DFT results

hexagonal Co₅Ni₂Sn₆Sb (space group P6/mmm) by r2SCAN → E_f 0.00 eV/atom
Ba2CuS3 (space group Immm) by r²SCAN+rVV10 → E_f -1.69 eV/atom
CuCd26Se26At (space group F-43m) by HSEsol → E_f -0.70 eV/atom
monoclinic SrLa₃MgCoO₈ (space group Cm) by r²SCAN+U → E_f -3.14 eV/atom